DFT results

According to DD-PBE0 + transition-state theory with r2SCAN prefactors, H at an interstitial site in amorphous In-Ga-Zn oxide (In:Ga:Zn = 1:2:1 at. ratio) (171-atom model no. 6) (remark: a learned potential made the glass; the activation energy is too high, to judge by measurements) has an E$_a$ of defect diffusion in charge state +1, 100–400 °C of 1.22 eV and a base-10 logarithm of the diffusivity prefactor D$_0$ in cm²/s in the +1 charge state, 100–400 °C of -1.7.
At the DD-RSH-CAM level, the Mg$_{i}$ defect in h-BN (remark: a lower state may be missing; the carriers may be the host's own; this method missed its lab check on levels) shows a zero-phonon line energy E$_{ZPL}$ for capture of a hole by the defect with charge +1 of 4.65 eV, a relaxation energy for hole capture in charge state +1 of 1.39 eV, an average vibrational quantum for hole capture by a center of charge +1 of 107 meV, a lower bound on the electron–phonon coupling strength (Huang–Rhys S) for hole capture at defect charge +1 of 13.1, a classical hole capture barrier (q = +1) of 1.90 eV and a peak emission energy E$_{em}$ for hole capture at charge +1 (if radiative) of 3.26 eV.